At the r²SCAN+D3(BJ) level, Al2GaAs3 (R3) shows a mean atomic volume of 22.5 Å3/atom.
According to r²SCAN+D3(BJ), Na5F4Br (I4/m) has a mean atomic volume of 14.9 Å3/atom.